[ωB97X-D3(BJ)] gaseous NbCl5⁺, doublet, cation of: niobium pentachloride: shortest Nb–Cl bond length (central atom to ligand) = 2.182 angstrom, maximum Nb–Cl distance (central atom to ligand) = 2.415 angstrom, min ∠Cl-Nb-Cl = 63 °, ∠(Cl–Nb–Cl)_max = 149 °
[harmonic transition-state theory on r2SCAN+rVV10//rev-vdW-DF2] CCCCC* → CCC* + C2* on Ni/Si-terminated NiSi(111) (remark: the same calculation in rev-vdW-DF2 missed its lab check on barriers): log10(k_rev/s⁻¹) at 300 °C, per site at unit coverages = -2.5
[PBEsol ΔSCF on r2SCAN+rVV10 geometries] hydroxylated α-cristobalite SiO₂(101) (single silanols, 4.9 OH/nm²), O atom (in C6H20HfN3O3Zr; bonded to H, Zr and Hf) of the adsorbed product of the step Zr-O-H* + Hf(NMe2)4 → Zr-O-Hf(NMe2)3* + HNMe2 (earlier: ZrCl4 binds at O-H and loses Cl as HCl, then H2O replaces the grafted group's Cl with OH, releasing HCl (three times)), coverage 0.61 per nm² (remark: not checked against measurements; the product may have lower forms): O 1s chemical shift referenced to the oxygen atom bonded to 2 H in the free H₂O molecule = -2.24 eV
[CCSD(T) with measured sublimation enthalpies and rev-vdW-DF2's formation energy of the solid] Ni(CO)₄(g) + 2 SiH₄(g) → NiSi₂(s) + 4 CO(g) + 4 H₂(g): ΔH_298K for the reaction = 0.23 eV
[rev-vdW-DF2 on r2SCAN+rVV10 geometries] OSG (SiCOH) with two methyl groups per three Si atoms (modeled as Si₂₇C₁₈O₄₅H₅₄), one Ar atom, at one cell's bottleneck, centred 1.54 Å from the nearest atom of the undisturbed glass, closest contact Ar to H 2.60 Å (remark: not checked against measurements; the glass is a bond-switching model): percolation barrier for permeation through the glass, measured from the free gas = 0.35 eV, activation energy for diffusion, from the most stable site to the top of the easiest path through the glass = 0.58 eV
[HSE06 on r2SCAN+rVV10 geometries] antipolar orthorhombic Hf₀.₅Zr₀.₅O₂ (Pbca) with 6.25 cat.% Ga, 6.25 cat.% Sc and charge-compensating oxygen vacancies (3.12% of O sites), stress-free, one quasi-random Hf14Zr14Ga2Sc2O62 cell (remark: not checked against measurements): calculated band gap E_g (counting any defect levels) = 5.2 eV
[ωB97X-D3(BJ)] gaseous InCl3(OH2), name: aquatrichloroindium: In partial atomic charge (Hirshfeld) = 0.58 e, minimum Hirshfeld atomic charge q(Cl) = -0.27 e, most positive Hirshfeld charge on a single Cl atom = -0.25 e, Hirshfeld charge on the aqua ligand = 0.22 e
[r²SCAN] a-In–Ga–Zn–O with cation ratio In:Ga:Zn = 1:4:1, O atom (neighbours Ga at 1.90 Å (which has 4 O), Ga at 1.91 Å (3 O), Zn at 2.07 Å (3 O), Zn at 2.20 Å (4 O); 2.7 Å from the defect) at an O vacancy holding one H (charge 0; as H on metal; the missing O was bonded to 1 In, 1 Ga and 2 Zn; nearest metals Zn at 1.7 Å, Zn at 1.9 Å, Ga at 2.2 Å, In at 2.4 Å and Ga at 3.5 Å) (remark: not checked against measurements; a learned potential made the glass; this form is never the stable one in HSE06): contact hyperfine parameter for O-17 = -81.0 MHz, smallest-magnitude principal value of the ¹⁷O hyperfine tensor = -70.0 MHz, intermediate-magnitude principal value of the ¹⁷O hyperfine tensor = -70.0 MHz, ¹⁷O HFC tensor principal value of greatest magnitude = -103 MHz
[r2SCAN+rVV10] clean (0001) facet of Ru, tetrakis(dimethylamido)hafnium adsorbed on a full inhibitor layer of butylphosphonic acid (bound by BuPO3H2 → PC4H10O3* + ½ H2; 5.7 per nm²), less one molecule per cell,, 1.57 nm² cell (remark: not checked against measurements; the reference layer relaxed to a lower form): E_ads of the molecule (negative = bound) = -0.64 eV
[r2SCAN + transition-state theory with r2SCAN vibrations] intermetallic Al₂Sc [Fd3̄m], Alᵢ center (remark: this method missed its lab check on diffusion in compounds; a lower path may exist): log10 of the defect diffusion coefficient in cm²/s at 300 °C = -3.5
[LDA] parallel bilayer of HfSe2 midway between AbC AbC and AbC BcA stacking, sites lettered from the bottom, anions in capitals (remark: not checked against measurements; rough, as the gap is nearly or fully closed): relative energy with respect to AbC AbC stacking = 39.33 meV per unit cell, van der Waals gap (distance between facing atomic planes) = 3.063 angstrom
[ωB97M-V//ωB97X-D3(BJ)] NCO neutral loss (SiF₂(NCO)⁻ → SiF₂⁻, gas phase) (remark: not checked against measurements): dissociation energy at 0 K = 5.26 eV
[r2SCAN + a Boltzmann size-effect model] L12 NbZn3 [Pm-3m], (110) top surface, current along [001], single crystal with fully diffuse surfaces (remark: not checked against measurements; its bulk resistivity comes from a calculation that missed its lab check): 295 K resistivity of a 5 nm-thick film = 29.2 μΩ-cm, 295 K resistivity of a 10 nm-thick film = 20.4 μΩ-cm, 295 K resistivity of a 20 nm-thick film = 15.8 μΩ-cm
[RPBE//r2SCAN+rVV10] hydroxylated wurtzite ZnO(0001) with 5.6 nm⁻² bridging OH, dosed to an adsorbed HCl coverage of 7.4 nm⁻², reaction HCl(g) → HCl(surface, split or whole), 1.08 nm² cell (remark: not checked against measurements; a rebuilt layer, which a real surface needn't reach; the polar slab has an unscreened field): average ΔE of reaction over the coverage range from zero to the present coverage = -1.00 eV, ΔE_r averaged over the coverage interval starting at 5.6 nm⁻² and ending at this coverage = -0.07 eV
[r2SCAN+rVV10] hydrogen-covered silicon (001)-2×1 surface with its in-plane lattice parameter changed by −1.5%, neutral C atom on Si's site, 2.29 nm² cell (remark: this method missed its lab check): ΔE(9→top), negative when favorable = -0.85 eV, segregation energy to the 2nd atomic layer from the 9th (negative = energetically favored) = -0.53 eV, third-layer segregation energy between the dimer rows, referenced to the ninth layer, negative if favourable = 0.38 eV, ΔE(9→3) under a dimer row, negative when favorable = -0.58 eV, segregation energy from the ninth to the fourth atomic layer (between the dimer rows), negative if favourable = 0.26 eV, energy change on moving the atom from the ninth to the fourth layer, beneath a dimer row = -0.43 eV
[transition-state theory on r2SCAN+rVV10] clean (111) facet of Pt, reaction Hf(NMe2)4 → C8H23HfN4* + H* (by C-H scission; Hf(NMe2)4 = tetrakis(dimethylamido)hafnium) at a full inhibitor layer of (dimethylamino)trimethylsilane (bound by SiMe3(NMe2) → SiC5H14N* + ½ H2; 1.8 per nm²), 1.67 nm² cell, gas at 10 Pa (remark: not checked against measurements; from a constrained structure, not a true saddle; with estimated vibrations): Arrhenius activation energy for reaction from the adsorbed state (250 °C) = 0.48 eV, log10 of the prefactor of the reaction from the adsorbed state in s⁻¹ at 250 °C = 9.2, log10[k(250 °C)/s⁻¹] for the adsorbed precursor state reacting = 4.6, log10(k_rev/s⁻¹) at 250 °C = 11.4, log10 of the reactive uptake coefficient at 250 °C = -8.0